{"formula": "Si(001)-(2×1)-H surface with the in-plane lattice strained +3.0% from its unstrained value", "case": "reaction Ge2H6(g) + H* → GeH3* + GeH4(g) (exchange with a surface group; the molecule's Ge atom gives one of its own H atoms to the leaving group, and takes the surface's) at a surface Si atom, 2.51 nm² slab cell", "xc": "r2SCAN+rVV10", "zero-point correction to the activation barrier (from the adsorbed state) [eV]": -0.09, "zero-point correction to the transition-state energy (relative to the separated reactants) [eV]": -0.07, "zero-point correction to the adsorption energy before reaction [eV]": 0.02, "zero-point correction to the reaction energy (from the separated reactants to the separated products) [eV]": -0.02}
{"formula": "α-cristobalite SiO2(101) with 4.9 single Si-OH groups per nm²", "case": "reaction O-Hf(C5H5)(NMe2)2* + H → O-Hf(C5H5)(NMe2)* + HNMe2 (ligand's removal by a hydrogen atom; following O-H* + HfCp(NMe2)3 → O-Hf(C5H5)(NMe2)2* + HNMe2; the grafted Hf is bonded to one O of the surface), 1.63 nm² slab cell", "xc": "r2SCAN+rVV10", "remark": "the surface has already gained unpaired spins", "zero-point correction to the activation barrier (from the adsorbed state) [eV]": -0.01, "zero-point correction to the adsorption energy before reaction [eV]": 0.16}
{"formula": "clean Si(001)-2×1", "case": "reaction SiH3Cl(g) → SiH2Cl* + H* (dissociative adsorption; SiH2Cl goes to the Ge atom and H to the Si atom) at neighbouring atoms of two dimers in one row (bare Si and bare Ge), 2.36 nm² cell", "xc": "r2SCAN+rVV10", "zero-point correction to the activation barrier (from the adsorbed state) [eV]": -0.05, "zero-point correction to the transition-state energy (relative to the separated reactants) [eV]": -0.03, "zero-point correction to the adsorption energy before reaction [eV]": 0.02}